We ran r2SCAN+U on Sr₂CoF₆ (P2₁/c) and found that its magnitude of the Co quadrupole coupling constant is 105 MHz and its max. NQR freq. (Co) is 21.7 MHz.
When Ta₂VS₆ (C2/m) is calculated with r2SCAN+rVV10, the magnitude of the V quadrupole coupling constant is 3.37 MHz and the max. NQR freq. (V) is 0.721 MHz.
When CaCoN3 (C2/m) is calculated with DFT-r2SCAN, the magnitude of the Co quadrupole coupling constant is 92.3 MHz and the max. NQR freq. (Co) is 19.2 MHz.
When Ta₂VSe₆ (C2/m) is calculated with r2SCAN+rVV10, the magnitude of the V quadrupole coupling constant is 3.05 MHz and the max. NQR freq. (V) is 0.630 MHz.
When SrNpZrO6 (P-31c) is calculated with r2SCAN+U, the magnitude of the Zr quadrupole coupling constant is 26.0 MHz, the max. NQR freq. (Zr) is 7.81 MHz, the O-site V_zz is 2.33 ×10²¹ V/m², the η_Q(O) is 0.40, the magnitude of the O quadrupole coupling constant is 1.44 MHz and the max. NQR freq. (O) is 0.420 MHz.
We ran r2SCAN+rVV10 on Sr2CaAl2As4 (C2/m) and found that its magnitude of the Ca quadrupole coupling constant is 3.57 MHz, its max. NQR freq. (Ca) is 0.764 MHz, its Al-site V_zz is -1.82 ×10²¹ V/m², its η_Q(Al) is 0.27, its magnitude of the Al quadrupole coupling constant is 6.44 MHz and its max. NQR freq. (Al) is 1.91 MHz.
When Sr₄Zn₂AlSi₅ (P6̄m2) is calculated with DFT-r2SCAN, the magnitude of the Al quadrupole coupling constant is 1.91 MHz and the max. NQR freq. (Al) is 0.572 MHz.
We ran DFT-r2SCAN on Sr₂Ir₄GaGe₃ (P4̄m2) and found that its magnitude of the Ga quadrupole coupling constant is 7.93 MHz and its max. NQR freq. (Ga) is 3.97 MHz.